Calculated properties

Compound, Space group, Theory, Result
Hf4SnC2P, P-6m2, r²SCAN, mean Bader charge (Hf) 1.77 e; mean Bader charge (Sn) -1.00 e; mean Bader charge (C) -2.24 e; mean Bader charge (P) -1.61 e
monoclinic CaK₃HAs₂O₈, "C2/m, #12", r²SCAN, mean Bader charge (K) 0.87 e; mean Bader charge (Ca) 1.65 e; mean Bader charge (H) 0.63 e; mean Bader charge (As) 2.80 e; mean Bader charge (O) -1.31 e
LaRu4P4, P4/mmm, r²SCAN, mean Bader charge (La) 1.63 e; mean Bader charge (Ru) -0.07 e; mean Bader charge (P) -0.34 e
orthorhombic AlCo₂La₂C, "Immm, #71", r²SCAN, mean Bader charge (La) 1.42 e; mean Bader charge (Co) -1.16 e; mean Bader charge (Al) 0.87 e; mean Bader charge (C) -1.38 e
orthorhombic AmCu₂Ba₂TlO₇, "Pmm2, #25", r2SCAN+U, mean Bader charge (Tl) 1.36 e; mean Bader charge (Ba) 1.57 e; mean Bader charge (Cu) 1.05 e; mean Bader charge (Am) 2.11 e; mean Bader charge (O) -1.24 e
cubic SnY₃B, "Pm-3m, #221", r²SCAN, mean Bader charge (Y) 1.56 e; mean Bader charge (Sn) -2.21 e; mean Bader charge (B) -2.47 e
monoclinic NpCeSr₂N₄, "P2/m, #10", r²SCAN, mean Bader charge (Sr) 1.43 e; mean Bader charge (Ce) 1.97 e; mean Bader charge (Np) 2.09 e; mean Bader charge (N) -1.73 e
orthorhombic SnPd₂Ca₂, "Immm, #71", r²SCAN, mean Bader charge (Ca) 1.38 e; mean Bader charge (Pd) -1.11 e; mean Bader charge (Sn) -0.55 e
orthorhombic Co₅Fe₂Si, "Pbam, #55", r²SCAN, mean Bader charge (Fe) 0.37 e; mean Bader charge (Co) -0.19 e; mean Bader charge (Si) 0.20 e
TlDyP2Se6, P21, r2SCAN+rVV10, mean Bader charge (Tl) 0.60 e; mean Bader charge (Dy) 1.89 e; mean Bader charge (P) 0.42 e; mean Bader charge (Se) -0.55 e
monoclinic ZrMn₂Tl₃Se₆, "C2/m, #12", r2SCAN+rVV10, mean Bader charge (Tl) 0.55 e; mean Bader charge (Mn) 1.19 e; mean Bader charge (Zr) 2.05 e; mean Bader charge (Se) -1.01 e
tetragonal In₆CuLa, "P4/mmm, #123", r²SCAN, mean Bader charge (La) 1.44 e; mean Bader charge (Cu) -0.38 e; mean Bader charge (In) -0.18 e
Pd15Zn4Sb, P4/mmm, r²SCAN, mean Bader charge (Pd) -0.20 e; mean Bader charge (Zn) 0.57 e; mean Bader charge (Sb) 0.70 e
orthorhombic IrRhV, "Cmcm, #63", r²SCAN, mean Bader charge (V) 1.27 e; mean Bader charge (Rh) -0.40 e; mean Bader charge (Ir) -0.88 e
triclinic VK₂SeS₂, "P-1, #2", r2SCAN+rVV10, mean Bader charge (K) 0.83 e; mean Bader charge (V) 1.46 e; mean Bader charge (Se) -1.01 e; mean Bader charge (S) -1.06 e
trigonal CrZnTlF₆, "P312, #149", r2SCAN+U, mean Bader charge (Tl) 0.93 e; mean Bader charge (Zn) 1.51 e; mean Bader charge (Cr) 2.05 e; mean Bader charge (F) -0.75 e
orthorhombic TaScC, "Pmmn, #59", r²SCAN, mean Bader charge (Sc) 1.37 e; mean Bader charge (Ta) 0.84 e; mean Bader charge (C) -2.21 e
orthorhombic Al₉Pd₂Ba₃, "Immm, #71", r²SCAN, mean Bader charge (Ba) 1.13 e; mean Bader charge (Pd) -2.72 e; mean Bader charge (Al) 0.23 e
monoclinic scandium niobate, "C2/m, #12", r²SCAN, mean Bader charge (Sc) 2.13 e; mean Bader charge (Nb) 2.86 e; mean Bader charge (O) -1.25 e
monoclinic IrLa₄Si, "P2₁/m, #11", r²SCAN, mean Bader charge (La) 1.06 e; mean Bader charge (Ir) -2.31 e; mean Bader charge (Si) -1.95 e
monoclinic Zn₃Ni₂La₄, "C2/m, #12", r²SCAN, mean Bader charge (La) 0.94 e; mean Bader charge (Ni) -1.00 e; mean Bader charge (Zn) -0.59 e
orthorhombic Au₂PdHf, "Pmmn, #59", r²SCAN, mean Bader charge (Hf) 1.93 e; mean Bader charge (Pd) -0.52 e; mean Bader charge (Au) -0.70 e
monoclinic CrLi₄GeO₆, "C2, #5", r2SCAN+U, mean Bader charge (Li) 0.90 e; mean Bader charge (Cr) 2.05 e; mean Bader charge (Ge) 2.50 e; mean Bader charge (O) -1.36 e
monoclinic Ir₂Y₂Si₂C, "C2/m, #12", r²SCAN, mean Bader charge (Y) 1.72 e; mean Bader charge (Ir) -1.26 e; mean Bader charge (Si) 0.09 e; mean Bader charge (C) -1.10 e